Hg5In2Te8 in I-4m2, Ag substituting for Hg (site 1 of 2), 1 in 10 by GGA-PBEsol (remark: doubtful) => substitution energy 0.57 eV
ZrTaSnS<sub>6</sub> in No. 8, ultrathin sheet, thickness of 2 layers by PBE+D3(BJ) => mean NN distance 2.502 angstrom, separation of the outermost nuclei along the surface normal 8.769 angstrom, average spacing between adjacent layers 5.732 angstrom
BiSb<sub>5</sub>Te<sub>9</sub> in No. 8 by r2SCAN+D3(BJ) => unit cell dimension a 22.35 angstrom, lattice parameter b 4.296 angstrom, cell length c 11.47 angstrom, volumetric mass density 6.572 g/cm³, mean NN distance 3.031 angstrom, β angle of the conventional unit cell 115.6 degrees
Ge2SSe in P21/m, sheet, 2 layers by DFT-LDA => electron affinity χ 3.86 eV
FeW7Ni2 in Amm2 by EAM (force field) => mixing energy relative to Fe<sub>4</sub>Ni and W<sub>4</sub>Ni in the Fmmm structure -37.36 meV per atom
TaMoS2Se2 in P3m1, I substituting for S (next to 3 Ta), 1 in 8 by optB88-vdW => DOS within ~0.4 eV of E<sub>F</sub> 0.243 states/eV per atom
calcite-type gallium orthoborate in No. 167, neutral B monovacancy (V<sub>B</sub>), 40-site supercell by GGA-PBE => calculated max. energy gap near E<sub>F</sub> 2.920 eV, calculated highest occupied to lowest unoccupied eigenvalue gap 0.237 eV
rock-salt HfC in Fm-3m, (001) surface, 7.0 Å film by DFT-LDA => electron work function 4.25 eV [experimental value: HfC (Fm-3m): work function = 3.3 eV (approximate value)]
Ta<sub>6</sub>C<sub>2</sub>N in No. 149 by optB88-vdW => DOS within ~0.4 eV of E<sub>F</sub> 0.346 states/eV per atom
Sn<sub>2</sub>SSe<sub>3</sub> in No. 164 by HSE06+D3(BJ) => calculated max. energy gap near E<sub>F</sub> 1.136 eV, calculated highest occupied to lowest unoccupied eigenvalue gap 1.136 eV
HfSnS4 in C2/m by GGA-PBEsol => DOS within ~0.2 eV of E<sub>F</sub> 0.088 states/eV per atom
Cd3Zn2S3TeSe in P1 by Stillinger-Weber (force field) => polycrystalline transverse sound velocity 2.522 km s⁻¹, elastic Debye temperature θ<sub>D</sub> 286.8 K
Ti<sub>3</sub>Co<sub>3</sub>Si<sub>2</sub>Ge in No. 174 by MACE-MPA-0 (machine-learned potential) => elastic Debye temperature θ<sub>D</sub> 488.5 K
Mo<sub>2</sub>S<sub>3</sub>Se in No. 11, ultrathin sheet, thickness of 2 layers by HSE06@PBE => electron affinity χ 4.05 eV
alpha-gallium sesquioxide(0001) surface in No. 167, thickness t = 9.0 Å by rSCAN => E<sub>vac</sub> − E<sub>VBM</sub> 7.41 eV
HfZr<sub>2</sub>MoB<sub>8</sub> in No. 47, neutral Mo-on-Zr antisite (Mo<sub>Zr</sub>) (site 1 of 2), 24-atom supercell, elemental reference states by RPBE (remark: doubtful: it includes the strain energy of another functional's geometry) => E<sub>f</sub> 2.05 eV
MgZnO<sub>2</sub>(11-20) surface in No. 156, thickness t = 6.6 Å by PBEsol+D3 (remark: doubtful: it includes the strain energy of another functional's geometry) => surface formation energy 1.61 J m-2
manganese distannide(1 0 1) surface in No. 140, thickness t = 4.1 Å by GGA-PBE => net magnetic moment μ 1.02 μ_B/atom
NaLi<sub>3</sub>Cl<sub>4</sub> in No. 221 by PET-OMat-S (machine-learned potential) => elastic Debye temperature θ<sub>D</sub> 374.8 K
Rb<sub>2</sub>Pd<sub>3</sub>Se<sub>4</sub>(0 1 0) surface in No. 70, thickness t = 8.3 Å by PET-OMAD-S+D3(BJ) (machine-learned potential) => surface formation energy 1.08 J m-2
Ga<sub>5</sub>Al<sub>2</sub>Sb<sub>7</sub> in No. 44, neutral Sb monovacancy (V<sub>Sb</sub>) (site 4 of 4), 28-site supercell by GGA-PBEsol => average outward movement of the atoms coordinating the defect site -0.417 angstrom, maximum atomic displacement in the host lattice 1.244 angstrom
ZrCrRu<sub>2</sub>(1 1 0) surface in No. 123, thickness t = 4.5 Å by PET-OMat-S (machine-learned potential) => surface formation energy 1.82 J m-2
Cs<sub>2</sub>MoTlF<sub>6</sub> in No. 225 by DFT-LDA => net magnetic moment μ 0.30 μ_B/atom
TaNbCN in No. 156 by GGA-PBEsol => unit cell dimension a 2.977 angstrom, cell length c 5.701 angstrom